Calculated properties

Formula & Space group & Functional & Result \\
\hline
MnCoPtGa & F-43m & r²SCAN & unscreened plasma energy of free electrons 5.64 eV; lowest plasmon 14.85 eV; sunlight absorbed by an opaque piece 48 %; daylight through a 10 nm film 24 %; mean interband ε2 from 800 to 2500 nm 8.5 \\
ScHf2B6 & P6/mmm, no. 191 & r²SCAN & unscreened plasma energy of free electrons 5.42 eV; least unscreened plasma energy over polarisations 5.22 eV; lowest plasmon 21.33 eV; sunlight absorbed by an opaque piece 50 %; daylight through a 10 nm film 29 %; width of hyperbolic range 0.00 eV \\
PdPt5 & Cmmm & r²SCAN & unscreened plasma energy of free electrons 8.43 eV; least unscreened plasma energy over polarisations 7.53 eV; lowest plasmon 22.96 eV; plasmonic quality −ε1/ε2 at 633 nm 1.6; sunlight absorbed by an opaque piece 16 %; daylight through a 10 nm film 20 % \\
LuOs2Si2 & I4/mmm, no. 139 & r²SCAN & unscreened plasma energy of free electrons 4.75 eV; least unscreened plasma energy over polarisations 4.48 eV; lowest plasmon 21.49 eV; plasmonic quality −ε1/ε2 at 633 nm 0.08; sunlight absorbed by an opaque piece 47 %; daylight through a 10 nm film 47 % \\
Pd9AuTe2 & P4/mmm, no. 123 & r²SCAN & unscreened plasma energy of free electrons 2.60 eV; least unscreened plasma energy over polarisations 1.99 eV; plasmonic quality −ε1/ε2 at 633 nm 0.45; sunlight absorbed by an opaque piece 35 %; daylight through a 10 nm film 19 %; width of hyperbolic range 0.00 eV \\
Ti2MoB2 & P4/mbm, no. 127 & r²SCAN & unscreened plasma energy of free electrons 5.09 eV; least unscreened plasma energy over polarisations 4.18 eV; lowest plasmon 21.89 eV; sunlight absorbed by an opaque piece 43 %; daylight through a 10 nm film 23 %; width of hyperbolic range 0.00 eV \\
ScRhZn & Cmcm, no. 63 & r²SCAN & unscreened plasma energy of free electrons 4.70 eV; least unscreened plasma energy over polarisations 3.86 eV; lowest plasmon 13.08 eV; plasmonic quality −ε1/ε2 at 633 nm 0.05; sunlight absorbed by an opaque piece 41 %; daylight through a 10 nm film 31 % \\
Ni2CuZn3 & P4/mmm, no. 123 & r²SCAN & unscreened plasma energy of free electrons 6.63 eV; least unscreened plasma energy over polarisations 6.08 eV; lowest plasmon 13.22 eV; plasmonic quality −ε1/ε2 at 633 nm 0.90; sunlight absorbed by an opaque piece 31 %; daylight through a 10 nm film 38 % \\